Computed values

diplatinum silicide (space group I4/mmm, No. 139), isolated 3.08 nm thick (001) slab, 21 atomic layers, both faces Si-terminated; r²SCAN; relaxed d_1,2 (top layer = 1) 1.399 Å; relaxed d_2,3 (top layer = 1) 1.514 Å; relaxed d_3,4 (top layer = 1) 1.510 Å